First-principles data

SCAN0 predicts that ordered Mg0.25Zn0.25Hg0.5Se0.25Te0.75 (Amm2, #38) has a theoretical energy band gap of 1.63 eV. PBEsol+DMFT gives lanthanum manganese oxide (La2Mn2O5) (Pbam, #55) (+3% shear strain between [001] and [010]) a maximum dynamically screened moment of a d shell in the paramagnetic state of 4.614 μB and a largest unscreened (instantaneous) d-shell local moment of 4.657 μB. SevenNet-l3i5 (machine-learned potential) predicts that Pt5Ag intermetallic (Cmmm, #65) has a V/N of 16.0 Å3/atom. PBE0 gives zinc indium tin nitride (ZnInSnN3) (Cc, #9) a theoretical energy band gap of 1.76 eV. BLYP predicts that cadmium tin telluride (CdSn5Te6) (C2/m, #12) (+3% biaxial strain in the (001) plane, other dimensions held) has a total energy per atom referenced to zero strain of 12.85 meV/atom and an average in-plane stress (σ_xx + σ_yy)/2 (tensile > 0) of 1.695 GPa. r²SCAN predicts that Ca2PdIrIn intermetallic (Pmmm, #47) has a V/N of 22.6 Å3/atom. PBEsol gives Co6AlGa (P4/mmm) (+1.5% biaxial strain in the (110) plane, other dimensions held) (remark: doubtful) a total energy per atom referenced to zero strain of 6.613 meV/atom. MACE-MPA-0 (machine-learned potential) gives Fe5Co4Ni (P4/mmm) a lowest q = 0 optical phonon frequency ν_opt (minus sign if imaginary) of 89.86 cm-1.